| Formula | Space group | Theory | Computed direct band gap [eV] |
|---|---|---|---|
| monoclinic SnSiN₂O | No. 9 | GGA-PBE | 2.286 |